Calculated properties

We ran HSEsol+SOC on ZnInAsTe(11$\bar{2}$0) surface [R3m] (6.4 Å film) and found that its valence band maximum below the vacuum level is 5.46 eV.
When a neutral O vacancy (2-fold site) in CsFeS2O8 [P-3] (36-atom cell, from the pure elements) is calculated with optPBE-vdW (remark: not the ground state; doubtful: it includes the strain energy of another functional's geometry), the formation energy is 2.55 eV.
When In$_{2}$Ga$_{3}$P$_{4}$As(0 1 0) surface [Cm] (6.0 Å film) is calculated with MS-PBEl, the calculated band-gap energy is 0.65 eV.
When MnPdNiGa(1 0 0) surface [I$\bar{4}$m2] (9.5 Å film) is calculated with HSE, the DOS within ~0.2 eV of E$_{F}$ is 0.345 states/eV per atom, the spin polarisation of the electronic states near the Fermi level is -5.96 % and the largest local magnetic moment (spin contribution) is 4.543 Bohr magnetons.